DFT results

Compound & Space group & System & observed & Theory & Result \\
\hline
rhombohedral CsGaSe₂O₈ & R3̄, No. 148 & - & - & r²SCAN+rVV10 & density 4.33 g/cm³; energy above competing phases -47 meV/atom; cohesive energy 3.96 eV/atom \\
LuBi2ScO8 & C2/c & - & - & r2SCAN meta-GGA & density 8.28 g/cm³; energy above competing phases 12 meV/atom; cohesive energy 5.13 eV/atom \\
WMo3Te8 & P63/mmc & - & - & r²SCAN+rVV10 & density 8.04 g/cm³; energy above competing phases 7 meV/atom; cohesive energy 4.12 eV/atom \\
rhombohedral Ir₂Si₃Se₃ & R3̄, No. 148 & - & - & r²SCAN+rVV10 & density 7.83 g/cm³; energy above competing phases 0 meV/atom; cohesive energy 5.33 eV/atom \\
orthorhombic lead(II) oxide & Ibam, No. 72 & - & PbO (phase not stated): density = 9.5 g/cm³ (given as specific gravity), cohesive energy = 662 kJ/mol (heats of formation) & r2SCAN meta-GGA & density 9.00 g/cm³; energy above competing phases 12 meV/atom; cohesive energy 4.06 eV/atom \\
orthorhombic strontium fluoroberyllate & Cmcm, No. 63 & - & - & r2SCAN meta-GGA & density 3.47 g/cm³; energy above competing phases 19 meV/atom; cohesive energy 5.41 eV/atom \\
rhombohedral IrOs₃Y₂ & R3̄m, No. 166 & - & - & r2SCAN meta-GGA & density 14.53 g/cm³; energy above competing phases 31 meV/atom; cohesive energy 7.07 eV/atom; states at Fermi level 0.77 per eV per atom \\
monoclinic Cs₂TeCl₂F₄ & C2/c, No. 15 & - & - & r2SCAN meta-GGA & density 3.60 g/cm³; energy above competing phases 46 meV/atom; cohesive energy 3.35 eV/atom \\
monoclinic SnPt₂Sb & P2₁/m, No. 11 & - & - & r2SCAN meta-GGA & density 13.22 g/cm³; energy above competing phases 130 meV/atom; cohesive energy 4.69 eV/atom; states at Fermi level 0.32 per eV per atom \\
triclinic Al₃NiSi₂O₁₀ & P1̄, No. 2 & - & - & r2SCAN meta-GGA & density 3.99 g/cm³; energy above competing phases 27 meV/atom; cohesive energy 6.15 eV/atom \\
CsLa3Ir3Si10 & Amm2 & - & - & r2SCAN meta-GGA & density 6.79 g/cm³; energy above competing phases 45 meV/atom; cohesive energy 5.50 eV/atom; states at Fermi level 0.32 per eV per atom \\
tetragonal Fe₅Ge₂B & I4/mcm, No. 140 & - & - & r2SCAN meta-GGA & density 7.99 g/cm³; energy above competing phases 115 meV/atom; cohesive energy 4.67 eV/atom; states at Fermi level 0.64 per eV per atom \\
monoclinic Bi₂Mg & C2/m, No. 12 & - & - & r²SCAN+rVV10 & density 8.55 g/cm³; energy above competing phases 125 meV/atom; cohesive energy 2.35 eV/atom; states at Fermi level 0.40 per eV per atom \\
monoclinic Ag₂Ge₁₃O₂₄ & P2₁/c, No. 14 & - & - & DFT (PBEsol) & density 6.27 g/cm³; energy above competing phases 30 meV/atom; states at Fermi level 0.01 per eV per atom \\
monoclinic Ga₄CaGe₂ & C2, No. 5 & no spin & - & r2SCAN meta-GGA & density 5.38 g/cm³; cohesive energy 3.25 eV/atom; states at Fermi level 0.125 per eV per atom \\
cubic AlCoSi & F4̄3m, No. 216 & - & - & r2SCAN meta-GGA & density 4.68 g/cm³; energy above competing phases 105 meV/atom; cohesive energy 4.65 eV/atom; states at Fermi level 0.62 per eV per atom \\
monoclinic InY₂KSe₄ & P2/m, No. 10 & - & - & r²SCAN+rVV10 & density 4.75 g/cm³; energy above competing phases 15 meV/atom; cohesive energy 4.66 eV/atom \\
cubic ZnNi₂Co & Fm3̄m, No. 225 & - & - & r2SCAN meta-GGA & density 8.86 g/cm³; cohesive energy 3.93 eV/atom; states at Fermi level 0.683 per eV per atom \\
inverse Heusler Fe2CoSi & F-43m & - & - & r2SCAN meta-GGA & density 7.65 g/cm³; energy above competing phases 13 meV/atom; cohesive energy 5.00 eV/atom; states at Fermi level 0.56 per eV per atom \\
rhombohedral AlPt₂Ir₂Zr₂KAs₂ & R3̄m, No. 166 & - & - & r2SCAN meta-GGA & density 9.90 g/cm³; cohesive energy 5.63 eV/atom; states at Fermi level 0.288 per eV per atom \\
monoclinic Al₂GeTe₂ & P2₁/m, No. 11 & - & - & r²SCAN+rVV10 & density 4.14 g/cm³; energy above competing phases 13 meV/atom; cohesive energy 3.67 eV/atom \\
triclinic Cs₂Sb₂TeS₃ & P1̄, No. 2 & - & - & r²SCAN+rVV10 & density 4.43 g/cm³; energy above competing phases 16 meV/atom; cohesive energy 3.18 eV/atom \\
trigonal B₇AsO₁₂ & P3₁, No. 144 & - & - & r2SCAN meta-GGA & density 2.81 g/cm³; energy above competing phases 11 meV/atom; cohesive energy 6.39 eV/atom \\
SrMgSbF & P4/nmm & - & - & r2SCAN meta-GGA & density 4.46 g/cm³; energy above competing phases 24 meV/atom; cohesive energy 3.88 eV/atom \\
tetragonal Hg₃Y₂Na₂ & P4mm, No. 99 & - & - & r²SCAN+rVV10 & density 7.40 g/cm³; energy above competing phases 19 meV/atom; cohesive energy 2.29 eV/atom; states at Fermi level 0.52 per eV per atom \\
KSbO3-type Ir₃Bi₃O₁₁ & - & - & - & r2SCAN meta-GGA & density 11.03 g/cm³; energy above competing phases -9 meV/atom; cohesive energy 4.60 eV/atom; states at Fermi level 0.20 per eV per atom \\
tetragonal Y₅SiS₄ & I4/m, No. 87 & - & - & r2SCAN meta-GGA & density 4.53 g/cm³; energy above competing phases 0 meV/atom; cohesive energy 5.76 eV/atom; states at Fermi level 0.34 per eV per atom \\
monoclinic Cu₃Rh₄V & C2/m, No. 12 & - & - & r2SCAN meta-GGA & density 10.49 g/cm³; energy above competing phases 71 meV/atom; cohesive energy 4.91 eV/atom; states at Fermi level 0.87 per eV per atom \\
Sr6Ni2MnMo3O18 & P-1 & - & - & r2SCAN meta-GGA & density 5.75 g/cm³; energy above competing phases 20 meV/atom; cohesive energy 5.62 eV/atom \\
monoclinic WTeS & Cm, No. 8 & - & - & r²SCAN+rVV10 & density 8.53 g/cm³; energy above competing phases 45 meV/atom; cohesive energy 5.13 eV/atom \\
orthorhombic Fe₁₄Si₄Te₅ & Cmmm, No. 65 & - & - & r2SCAN meta-GGA & density 7.01 g/cm³; energy above competing phases 277 meV/atom; cohesive energy 4.06 eV/atom; states at Fermi level 0.48 per eV per atom \\
CaIrO3 & R-3 & - & - & r2SCAN meta-GGA & density 7.37 g/cm³; energy above competing phases 110 meV/atom; cohesive energy 5.34 eV/atom; states at Fermi level 0.08 per eV per atom \\